DFT results

Crystal & System & Functional & Remark & Result \\
\hline
Ge-doped InN (P63mc, 2.78% of In sites substituted, 8.9×10²⁰ cm⁻³) & periodic array of neutral dopants, at the undoped r2SCAN lattice, site symmetry 3m & r2SCAN & not checked against measurements & avg. NN bond length at the Ge atom 1.924 Å; minimum nearest-neighbor bond length d_min of Ge 1.918 Å; longest first-neighbour distance around the germanium atom 1.926 Å; off-centre displacement of germanium 0.01 Å; average distance from the original host atom to its nearest neighbors before substitution 2.163 Å \\
diamond (Fd-3m) with 1.56% of the C atoms replaced by Ge (2.8×10²¹ cm⁻³) & periodic array of neutral dopants, at the undoped r2SCAN lattice, site symmetry -43m & r2SCAN & not checked against measurements & avg. NN bond length at the Ge atom 1.763 Å; off-centre displacement of germanium 0.00 Å; average distance from the original host atom to its nearest neighbors before substitution 1.541 Å \\